Computed values

When the Hf-ended SrHfO3(010) (orthorhombic perovskite structure)–Cu(111) interface is calculated with r2SCAN+rVV10, the interfacial distance is 2.19 Å.